Computed values

DFT (PBEsol) gives an AlIr$_{2}$TaSr(100) slab (I$\bar{4}$m2) (6.3 Å film) a density of states within about 0.2 eV of the Fermi level of 0.644 states/eV per atom.
DFT (PBEsol) gives a Ni$_{2}$RhRu(100) slab (I$\bar{4}$m2) (7.2 Å film) a density of states within about 0.2 eV of the Fermi level of 1.764 states/eV per atom.
DFT (PBEsol) predicts that a Ga$_{2}$Zn$_{2}$Pt$_{2}$Sc(0001) slab (R$\bar{3}$m) (6.9 Å film) has a density of states within about 0.2 eV of the Fermi level of 0.502 states/eV per atom.
DFT (PBEsol) predicts that a Sn$_{2}$YMg(100) slab (I4/mmm) (4.5 Å film) (remark: doubtful) has a density of states within about 0.2 eV of the Fermi level of 0.969 states/eV per atom.
hybrid DFT (HSE06) predicts that a (100) film of AlPt$_{8}$ (about 8 Å thick ({110} on the underlying cubic axes), with Cu for the outermost Pt) has a density of states within about 0.2 eV of the Fermi level of 0.427 states/eV per atom.
DFT (r2SCAN) predicts that a PtSr$_{2}$I(010) slab (P2$_{1}$/m) (8.9 Å film) has a density of states within about 0.2 eV of the Fermi level of 0.411 states/eV per atom.
GAM predicts that SnZrScC (P6$_{3}$mc) has a density of states within about 0.2 eV of the Fermi level of 0.296 states/eV per atom.
DFT (LDA) gives W$_{3}$TaN$_{4}$ (P$\bar{6}$m2) a density of states within about 0.2 eV of the Fermi level of 0.420 states/eV per atom.
SOGGA predicts that W4Mo5 (I4/mmm) has a density of states within about 0.2 eV of the Fermi level of 0.538 states/eV per atom.
DFT (r2SCAN) gives a Ni3Sn-type AlLa$_{3}$(0001) slab (10.7 Å film) a density of states within about 0.2 eV of the Fermi level of 1.020 states/eV per atom.
HLE17 gives a Bi$_{3}$Pt$_{2}$Mg$_{8}$(110) slab (Cmmm) (15.3 Å film) a density of states within about 0.2 eV of the Fermi level of 0.392 states/eV per atom.
r2SCAN+D3(BJ) gives a sheet of HfSTe (Pm) (2 layers) a density of states within about 0.2 eV of the Fermi level of 0.081 states/eV per atom.
v2-sregTM predicts that an Al$_{3}$Co$_{2}$(101) slab (I4/mmm) (8.6 Å film) has a density of states within about 0.2 eV of the Fermi level of 0.382 states/eV per atom, a spin polarisation near the Fermi level of 17.75 % and a largest spin moment on one atom of 0.951 μB.
BEEF-vdW gives a (100) film of V$_{4}$N$_{3}$ (about 8 Å thick) a density of states within about 0.2 eV of the Fermi level of 0.793 states/eV per atom.
HSEsol predicts that a Ru$_{2}$Cr(100) slab (C2/m) (13.9 Å film) has a density of states within about 0.2 eV of the Fermi level of 0.739 states/eV per atom.
mTASK gives an AgMg$_{2}$Sr(001) slab (Cmcm) (12.6 Å film) a density of states within about 0.2 eV of the Fermi level of 0.467 states/eV per atom.
DFT (PBEsol) predicts that a NiPdCaP$_{2}$(100) slab (I$\bar{4}$m2) (6.0 Å film) has a density of states within about 0.2 eV of the Fermi level of 0.434 states/eV per atom.
HISS predicts that Pt3Ag (R-3m) has a density of states within about 0.2 eV of the Fermi level of 0.671 states/eV per atom and a mean Fermi velocity of 6.393 10⁵ m/s.
DFT (r2SCAN) gives the (110) surface of D03 Ta3W (Fm-3m) (6.9 Å film) a density of states within about 0.2 eV of the Fermi level of 1.108 states/eV per atom.
HSEsol predicts that a Ni$_{3}$Pd$_{2}$GeSi$_{3}$(010) slab (Amm2) (5.4 Å film) has a density of states within about 0.2 eV of the Fermi level of 0.437 states/eV per atom.
DFT (PBEsol) gives a PtRh$_{4}$(100) slab (I4/m) (9.0 Å film) a density of states within about 0.2 eV of the Fermi level of 1.549 states/eV per atom.
DFT (r2SCAN) gives a (010) film of AgAu$_{2}$SrGe (about 9 Å thick ({100} on the underlying tetragonal axes)) a density of states within about 0.2 eV of the Fermi level of 0.405 states/eV per atom.
DFT (r2SCAN) predicts that the (010) facet of elemental selenium (Se) (Cmcm) (7.8 Å film) (remark: doubtful) has a density of states within about 0.2 eV of the Fermi level of 0.489 states/eV per atom.
N12 gives an InScTe$_{2}$(10$\bar{1}$0) slab (R$\bar{3}$m) (10.8 Å film) a density of states within about 0.2 eV of the Fermi level of 0.357 states/eV per atom.